DFT results

formula; symmetry; case; functional; electron work function [eV]; observed
tetragonal Pt₈Zn; I4/mmm; (301) surface plane; r²SCAN; 5.54; -
orthorhombic CaAu₁₀Al₂; Fmmm; (021) surface plane; r²SCAN; 4.58; -
Zr3Si2; P4/mbm; (210) surface; r²SCAN; 3.73; -
tetragonal BaPd₄Bi₂; I4/mcm; (110) surface plane; r²SCAN; 2.31; -
cubic ScNi; Pm3̄m; (111) surface plane, spin polarisation off; r²SCAN; 3.31; -
hexagonal SrLa₂Ga₆; P6/mmm; (101̄1) surface plane; r²SCAN; 3.26; -
hexagonal DyMgAl; P6̄2m; (303̄1) surface plane; r²SCAN; 3.72; -
orthorhombic HoIrSi₂; Cmcm; (021) surface plane; r²SCAN; 3.40; -
α-MoSi₂; I4/mmm; (103) surface plane; r2SCAN+rVV10; 4.65; MoSi2 (I4/mmm): work function 4.73 eV
tetragonal Sr₄Cd₃Tl; I4/mmm; (101) surface plane; r²SCAN; 2.71; -
hexagonal Li₃MgGa₂; P6₃/mmc; (112̄0) surface plane; r²SCAN; 3.84; -
tetragonal MgAg₆Sn; P4/mmm; (100) surface plane; r²SCAN; 4.48; -
tetragonal Li₂HgBi; I4/mmm; (213) surface plane; r2SCAN+rVV10; 4.06; -
tetragonal SrZnBi₂; I4/mmm; (107) surface plane; r2SCAN+rVV10; 3.50; -
orthorhombic ScCuSi; Pnma; (101) surface plane; r²SCAN; 3.47; -
cubic CsAu₃Te₃; Pm3̄n; (211) surface plane; r2SCAN+rVV10; 4.70; -
cubic MgAg₂Cd; Fm3̄m; (311) surface plane; r²SCAN; 3.96; -
hexagonal FeTa₃S₆; P6₃22; (0001) surface plane; r²SCAN; 4.20; -
tetragonal PtInGe; P4/nmm; (102) surface plane; r2SCAN+rVV10; 4.66; -
tetragonal SrIr₂In₂; I4/mmm; (100) surface plane; r2SCAN+rVV10; 4.10; -
monoclinic ScZr₅N₄; C2/m; (111̄) surface plane; r²SCAN; 2.94; -
orthorhombic Ag₃Au₂Sn; Fddd; (013) surface plane; GGA-PBEsol; 4.74; -
Heusler Co₂MnSi; Fm3̄m; (110) surface plane; r²SCAN; 4.71; -
orthorhombic Ti₅Os; Cmmm; (100) surface plane; r²SCAN; 4.47; -
orthorhombic Y₃NiSn₂; Pnma; (100) surface plane; r2SCAN+rVV10; 3.93; -
Hg3AsF6; P-31m; (2-1-11) surface; r2SCAN+rVV10; 5.23; -
cubic Cr₃Si; Pm3̄n; (211) surface plane; r²SCAN; 4.14; Cr3Si (phase not stated): work function 3.23 eV (1400 K, thermionic emission)
trigonal HgBi₂; P3̄m1; (112̄0) surface plane; r2SCAN+rVV10; 4.12; -
TiNbB; Cmcm; (150) surface; r²SCAN; 4.54; -
hexagonal Zr₆FeBi₂; P6̄2m; (0001) surface plane; r²SCAN; 3.29; -
orthorhombic Ni₅GaAl₂; Cmmm; (110) surface plane, spin polarisation off; r²SCAN; 4.75; -
HfZnGa; P-6m2; (11-20) surface; r²SCAN; 4.59; -